At the r²SCAN-D4//ωB97X-D3(BJ) level, the homogeneous gas-phase protolytic reaction between SiH$_{2}$I$_{2}$ and HN(CH$_{3}$)$_{2}$ producing SiH$_{2}$IN(CH$_{3}$)$_{2}$ and HI shows a ΔH$_{rxn}$ at 298 K of 5.5 kJ mol⁻¹. According to r²SCAN with a full core hole, an O atom (neighbours Ga at 1.80 Å (which has 4 O), Ga at 2.04 Å (5 O), In at 2.14 Å (6 O)) in amorphous mixed oxide of indium, gallium and zinc in the atomic proportions 1:4:1 (no defects, quench #1, broadening = 1 eV, energy calibrated to expt. ZnO peak) (remark: not checked against measurements; a learned potential made the glass) has an absolute height of the 1st of 5 peaks in the oxygen K-edge absorption spectrum of 1.09 Mb, an O K-edge absorption cross section at the 2nd of 5 peaks of 0.74 Mb, an O K-edge absorption cross section at the 3rd of 5 peaks of 0.64 Mb, an oxygen K-edge X-ray absorption cross section at peak 4 of 5 of 0.50 Mb and an oxygen K-edge X-ray absorption cross section at peak 5 of 5 of 0.41 Mb. At the r²SCAN+rVV10 level, the reaction Si-C + H2S → Si-SH + H-C of one molecule with one Si-C bond in amorphous silicon oxycarbide with 9% C and no H (modelled as Si42C10O64) (at one 2.05 Å bond picked for a low transition state, with the attacked Si bonded to 2 O and 2 C, and the leaving C to 4 Si at angles of 100°, 101° and 113° to the bond) (remark: the glass is a bond-switching model) shows a change in zero-point energy on forming the prereaction complex from the gas-phase molecule and the empty glass of 0.04 eV, a ZPE correction to the TS energy (relative to the gas-phase molecule and the empty glass) of 0.06 eV and a ZPE correction to the reaction energy (from the gas-phase molecule and pristine glass) of 0.17 eV. At the DFT-r2SCAN level, a Mg-for-Ta substitution in TiTaN$_{2}$ (I4$_{1}$/amd) (atomically ordered alloy) shows a partial charge on magnesium from Bader analysis of 1.73 e, a local magnetic moment on Mg of 0 μ_B, a relaxation volume of -1.6 Å^3 and a shortest Mg-N interatomic distance of 2.12 Å. At the r²SCAN on r²SCAN+rVV10 geometries level, an O atom (bonded to 2 Ge of the surface) of reacted O3 (split into O (on Ge) and O2 (on Ge)) on (OH + H)/Ge(100)-(2×1) (one pair per dimer, all OH on one side of the row) (adsorbate coverage of 0.78 per nm²) (remark: other products may be lower) shows a Bader charge on O in the ground state of -1.24 e, a Q$_{Bader}$ of O (final state, incl. core-hole charge) of -0.76 e and an extra electrons in the adsorbate's Bader volumes with the core hole relative to the ground state (overestimate of charge transfer) of 0.51. According to DD-r²SCAN, the complex formed by a Ga-for-Al substitution and a Hf-for-Al substitution in wurtzite aluminum nitride (most stable configuration of each charge state) (remark: not checked against measurements) has an algebraically smallest eigenvalue of P$_{ij}$, the elastic dipole tensor, in the +1 charge state with E$_{F}$ at the valence-band edge (positive if the crystal expands) of 11.8 eV, a middle eigenvalue of the elastic dipole tensor, charge state +1, E$_{F}$ at the valence band maximum (positive for lattice expansion) of 11.9 eV and a highest elastic dipole principal value for the defect with charge +1, Fermi level at the top of the valence band (expansion positive) of 15.9 eV. At the transition-state theory on PBEsol with r²SCAN+rVV10's prefactor level, a Re monomer on Ta(110) (remark: the same calculation in r2SCAN+rVV10 missed its lab check on barriers) shows a surface-diffusion hop rate per path, lowest-barrier direction, 25 °C of 0.0024 s⁻¹, a surface-diffusion hop rate per path, lowest-barrier direction, 100 °C of 2.4 s⁻¹, a surface-diffusion hop rate per path, lowest-barrier direction, 250 °C of 6200 s⁻¹ and a surface-diffusion hop rate per path, lowest-barrier direction, 400 °C of 490000 s⁻¹. At the r²SCAN + one-dimensional multiphonon theory with HSE06 coupling level, the complex formed by a Ti-for-In substitution and an In vacancy defect in c-indium oxide (at In sites with 6 O neighbors (average 2.18 Å) and 6 O neighbors (average 2.19 Å), spin moment 2 μB in the +2 charge state and 1 μB in the +1 charge state) (remark: the same atoms are lower as another defect; one charge would lose its carrier to a band; the host also self-traps holes; from an extrapolated curve; the repulsion is overstated; such values missed their lab check badly, and real capture can be far faster) shows a direct multiphonon hole capture cross-section at 300 K, charge state +1 of 2.9e-23 cm².